According to r2SCAN+rVV10 shifted to the HSE06 gap, Li2BeBr4 (space group I-42m) has an ordinary-ray index of refraction at a wavelength of 589 nm of 1.75 and a refractive index nc at 589 nm of 1.74.

At the r²SCAN level, Rh₃Y₄Zn (space group Pmmm) shows a computed Eg of 0.0 eV.

According to r²SCAN, MgNd₂O₆Sn (space group P2₁/c) has a B/G of 1.97, a longitudinal sound velocity of 6.16 km s⁻¹, a transverse speed of sound of 3.39 km s⁻¹, a Debye velocity of 3.78 km s⁻¹, a Debye characteristic temperature of 483 K and a minimum lattice thermal conductivity of 1.3 W/m-K.

At the r²SCAN level, BaH₆Li₂Sr (space group Fm3̄m) shows an electron effective mass m* of 0.42 m_0.

At the r2SCAN+rVV10 level, ordered GeTe₀.₂₅Se₀.₇₅ (space group R3m) shows a Ge 4s electron count per atom (filled states) of 1.9, an occupied Ge 4s band centre relative to the VBM of -7.48 eV, a Ge 4p electron count per atom (filled states) of 2.1, a Te 5s electron count per atom (filled states) of 1.7, an occupied Te 5s band centre relative to the VBM of -11.76 eV and a Te 5p electron count per atom (filled states) of 4.1.

According to r2SCAN+U+rVV10, F₁₁OV₃ (space group P2₁) has a V 3d electron count per atom (filled states) of 2.7, an occupied V 3d band centre relative to the VBM of -4.22 eV, an O 2p electron count per atom (filled states) of 4.5, an occupied O 2p band centre relative to the VBM of -3.45 eV, a F 2p electron count per atom (filled states) of 5.5 and an occupied F 2p band centre relative to the VBM of -3.90 eV.

According to r²SCAN, BiMg₃N (space group C2/m) has a plasma frequency ωp of 4.99 eV, a √⟨v_F²⟩ of 9.87 ×10⁵ m/s, a ρ0λ product of 21.4 ×10⁻¹⁶ Ω m², a smallest intraband plasma frequency of 1.87 eV, a max. plasma freq. of 6.18 eV and a best-axis ρλ of 15.0 ×10⁻¹⁶ Ω m².

According to r²SCAN, MnNi2 (space group C2/m) has a nearest-neighbour Mn–Ni distance of 2.47 Å and a shortest Ni–Ni bond length of 2.47 Å.

According to r²SCAN, CaMg2Sn2 (space group I4/mmm) has a ratio of absorption cross-section to particle volume for a small sphere suspended in water at wavelengths of 400 to 700 nm of 11 μm²/μm³ and a ratio of absorption cross-section to particle volume for a small sphere suspended in water at wavelengths of 700 to 1350 nm of 3.5 μm²/μm³.

According to r2SCAN+rVV10, Tl2Cu2ThSe4 (space group C2/m) has a density of states effective mass for electrons of 1.5 m_0, a conduction band effective density of states Nc at 300 K of 4.8e+19 per cm³, an energy difference between the first and second conduction bands of 0.53 eV, a hole effective mass of 1.6 m_0, a valence band DOS mass of 2.4 m_0 and an effective valence band density of states (300 K) of 9.3e+19 per cm³.

At the r²SCAN level, Ca6N2Se3 (space group R-3c) shows an E_hull of 0.0 meV/atom, a cohesive energy of 4.43 eV atom⁻¹ and a crystallographic density Dx of 3.50 g/cc.

At the r²SCAN level, B₆Mg₂Mo (space group P6/mmm) shows a maximum ρλ over the transport axes of 49.5 ×10⁻¹⁶ Ω m².

At the r²SCAN level, Sr4HgSn2 (space group R-3m) shows an energy separation between the two highest valence bands of 0.71 eV.

According to r²SCAN, Ca2La2MgTi3O12 (space group P21/c) has a mean atomic volume of 12 Å^3/atom.

According to r²SCAN, Ge₂KO₆Tl (space group C2/c) has a ΔHf of -1.6 eV atom⁻¹.

At the r²SCAN level, AgGaS₅Zn₃ (space group P1) shows a B0 of 74 GPa.